HSE06 hybrid DFT run on InGaZnO4 [P2/m], vacancy of Zn next to a vacancy of Zn, Ga and Zn ordered in rows, charge -1, spin 1/2, about C1 symmetry, nucleus: In with 6 O at 2.07 to 2.30 Å, 3.9 Å from the atom with the most spin (remark: the isotropic part lacks core polarization) finished: ¹¹⁵In HFC tensor principal value closest to zero = -4.47 MHz, indium-115 hyperfine tensor eigenvalue with the second-largest absolute value = -5.03 MHz, A(¹¹⁵In) principal value (largest in magnitude) = -5.24 MHz